Calculated properties

- normal Si-Si bond in the near-interface region of SiO2 on (001)-oriented Si (model 2), 1.9 Å into the Si from interface 1, total charge 0, reaction: Si-Si + HF → Si-F + H-Si: r2SCAN+rVV10 + transition-state theory with a kT/h prefactor (remark: one path at one site in one model; an end point may not be fully relaxed; the reactants have a lower arrangement; not checked against measurements) common logarithm of the forward rate coefficient in s⁻¹, with zero-point correction, at 125 °C -4.4, common logarithm of the forward rate coefficient in s⁻¹, with zero-point correction, at 400 °C 2.9